Calculated properties

Within r²SCAN+rVV10, C₁₈H₁₇N₃ in P1̄, no. 2 is found to have a shortest C–H distance of 1.08 Å, a shortest C–N distance of 1.16 Å and a C–C nearest-neighbor distance of 1.35 Å.